Calculated properties

| crystal | space group | system | method | remark | result |
|---|---|---|---|---|---|
| pseudomorphic Pt on Ir(110) | - | - | rev-vdW-DF2 | the same calculation in r2SCAN+rVV10 missed its lab check on wetting; the program warned about an electronic state | binding energy per atom of the first monolayer against free atoms (positive if bound) 6.43 eV |
| gaseous InCl3(OMe2) | - | name: trichloro(dimethyl ether)indium | ωB97X-D3(BJ) | - | zero-point energy 2.342 eV |
| CoAl | No. 221 | Co randomly substituted for Al, 6.1 per 100 lattice sites, i.e. 12% of the Al sublattice, ferromagnetic initialization | DFT (PBEsol) | - | root-mean-square displacement of the atoms from their lattice sites 0.03 Å; largest principal strain against the perfect crystal at equal volume (in any cell, uncertain by up to 2 points) 0.3 % |
| adsorbed CH3CHO on Al/Rh-terminated RhAl(110) | - | - | r²SCAN+rVV10//rev-vdW-DF2 | the same calculation in rev-vdW-DF2 missed its lab check on binding energies | harmonic free energy of adsorption at 10 Pa (200 °C) 0.17 eV; harmonic free energy of adsorption at 10 Pa (300 °C) 0.45 eV; harmonic free energy of adsorption at 10 Pa (400 °C) 0.72 eV |
| NH3* + Cl* → NH2* + HCl* on δ-Ni2Si(100) (Ni termination, b < a < c) | - | - | harmonic transition-state theory on RPBE//rev-vdW-DF2 | - | log10 of the forward rate constant in s⁻¹ (200 °C, per site at unit coverages) -2.5; log10 of the forward rate constant in s⁻¹ (300 °C, per site at unit coverages) 0.1; log10 of the forward rate constant in s⁻¹ (400 °C, per site at unit coverages) 1.9; log10 of the backward rate constant in s⁻¹ (300 °C, per site at unit coverages) 10.2 |
| SiH3N(CH3)2/Mo(110) | - | - | rev-vdW-DF2 | this method missed its lab check; some starts fell apart, so it may be short-lived | adsorption energy (negative if bound) -3.00 eV; formation energy (against CH4(g), NH3(g), SiH4(g) and H2(g)) -1.38 eV |
| fluorinated bixbyite In2O3(111), with 3.4 bridging F per nm², after replacing 3.4 O per nm² by 2 F each | - | reaction O(surface) + 2 HF(g) → 2 F(surface) + H2O(g), 1.78 nm² cell | rev-vdW-DF2//r²SCAN+rVV10 | not checked against measurements; a rebuilt layer, which a real surface needn't reach | mean reaction energy (from zero up to this coverage) -1.12 eV; mean reaction energy (from 2.3 per nm² up to this coverage) -0.99 eV |
| clean Co(0001) | - | reaction Ru(tmm)(CO)3 → C7H5O3Ru* + H* (by C-H scission; Ru(tmm)(CO)3 = tricarbonyl(trimethylenemethane)ruthenium) at a full inhibitor layer of ethanol (bound by EtOH → C2H5O* + ½ H2; 5.4 per nm²), less one molecule per cell,, supercell area 1.47 nm², p_gas = 10 Pa | transition-state theory on rev-vdW-DF2//r²SCAN+rVV10 | not checked against measurements; assumes that the H is carried off; from a constrained structure, not a true saddle; the inhibitors move aside, over an unknown barrier; the reference layer relaxed to a lower form; the top may be a constrained point on the way into the layer; with estimated vibrations | log10 of the net rate per site in s⁻¹, ignoring competing reactions (150 °C) -9.0; log10 of the net rate per site in s⁻¹, ignoring competing reactions (250 °C) -7.7; log10 of the net rate per site in s⁻¹, ignoring competing reactions (350 °C) -6.7 |